Calculations on Ti6Be2C7 (space group #166) with r2SCAN meta-GGA yield an intrinsic resistivity at 300 K of 12.8 μΩ cm.